Calculated properties

## orthorhombic Zr2Zn3 (100) [No. 43], 9.3 Å film
HSE12s results
calculated Eg: 0.00 eV

## Cd3SSeTe [P63mc], (10-10) surface, 11.3 Å film
mBEEF results
ionization energy: 5.59 eV

## rhombohedral VFeF6 [No. 148], point defect Mn_Fe, 1 in 4
r2SCAN+rVV10 results
total magnetization of the cell: 12.98 μB
highest spin moment of any atom: 4.343 μB

## tetragonal ScHfSn (100) [No. 129], 10.5 Å film
HISS results
electron work function: 3.87 eV

## In6GaBi [P4/mmm]
r2SCAN+D4 results
mean density of states in a window of roughly ±0.4 eV centred on EF: 0.442 states/eV per atom

## orthorhombic Fe2Pt5Ge [No. 55]
HSE12s results
mean density of states in a window of roughly ±0.4 eV centred on EF: 0.174 states/eV per atom
highest spin moment of any atom: 3.635 μB

## trigonal ordered Ta0.5Nb0.5N [No. 156]
optB88-vdW results
mean density of states in a window of roughly ±0.4 eV centred on EF: 0.200 states/eV per atom

## K3NaAu2Bi2 [Pm], Ag substituting for Au, 1 in 8
DFT-HSE06 results
calculated widest band gap in the vicinity of the Fermi level: 1.053 eV
calculated HOMO-LUMO energy gap ΔEHL: 1.053 eV

## tetragonal ZnSnBi2 [No. 122]
DFT-HSE06 results
mean density of states in a window of roughly ±0.2 eV centred on EF: 0.024 states/eV per atom

## tetragonal ordered Rb0.5K0.5MgH3 [No. 123], point defect Cs_K, 1 in 4
r2SCAN+SOC results
substitution energy E_sub: 0.50 eV

## tetragonal Ni4AgAl5 [No. 123]
DFT-PBEsol results
enthalpy of formation: -0.56 eV atom⁻¹

## tetragonal NbNi8 (100) [No. 139], 7.5 Å film
DFT-r2SCAN results
remark: doubtful
electron work function: 4.64 eV